DFT results

r²SCAN predicts that C2HfSi (R3m) (remark: doubtful) has a harmonic average of the effective mass of holes over crystal directions of 1.138 mₑ.
r²SCAN gives C14 Os2Y (10-10) (P6_3/mmc) (9.1 Å film) a DOS within ~0.2 eV of E_F of 1.240 states/eV per atom.
GGA-PBEsol predicts that HfN2Zr (110) (P4/mmm) (6.8 Å film) has an average nearest-neighbour interatomic distance of 2.199 Å, a vertical distance between the film's topmost and bottommost nuclei of 4.752 Å and a min. internuclear distance of 2.119 Å.
r²SCAN predicts that Al2CaSi2 (11-20) (P-3m1) (4.2 Å film) (remark: doubtful: it includes the strain energy of another functional's geometry) has a specific surface energy of 0.94 J/m².
GGA-PBE predicts that half-Heusler BiCoZr has a calculated widest DOS gap near the Fermi level E_F of 1.038 eV and a calculated HOMO-LUMO gap of 1.038 eV.
r²SCAN gives GeSb2SeTe3 (R3m) a DOS within ~0.4 eV of E_F of 0.324 states/eV per atom.
PBE+D3 predicts that Mg5S4Se (11-20) (R3m) (6.0 Å film) (remark: doubtful: it includes the strain energy of another functional's geometry) has a specific surface energy of 0.79 J/m².
LDA predicts that a freestanding sheet of 1T-Se2Sn (2 layers) has an ionization energy of 6.14 eV.
PBE+D3(BJ) gives Ta4MoS10 (Cm) an a-axis length of 27.33 Å, a b-axis lattice constant of 3.270 Å, a length of lattice vector c of 6.236 Å, a volumetric mass density of 6.864 g/cm3, an average nearest-neighbour interatomic distance of 2.444 Å and a conventional unit-cell parameter β of 98.11 degrees.
GGA-PBEsol gives AgCdLi2 (110) (F-43m) (9.1 Å film) a work function Φ of 3.83 eV.
GGA-PBE predicts that GeSi3W2 (Amm2) has a bulk modulus B_0 of 206 GPa.
PBE+D3(BJ) gives a sheet of Hf2N2ClBr (R3m) (2 layers) an average nearest-neighbour interatomic distance of 2.344 Å, a thickness between the outermost atoms of 15.86 Å and an avg. interlayer spacing of 9.479 Å.
GGA-PBE predicts that NiPd (11-20) (R-3m) (4.0 Å film) has a DOS within ~0.2 eV of E_F of 1.800 states/eV per atom, a spin polarization ratio near the Fermi energy of -75.20 % and a largest single-site spin moment (m_max) of 0.906 Bohr magnetons.
HSE gives GeSeSn4Te4 (R3m) (remark: doubtful: the step to a band edge, which was taken from another method's bands, may not hold here) a calculated energy band gap of 0.57 eV.
CHGNet 0.3.0 (machine-learned potential) predicts that rutile O2V (001) (P4_2/mnm) (5.7 Å film) has a specific surface energy of 0.65 J/m².
GGA-PBEsol predicts that CaSnGeO5 (C2/c) has a formation energy from the elements of -2.20 eV per atom.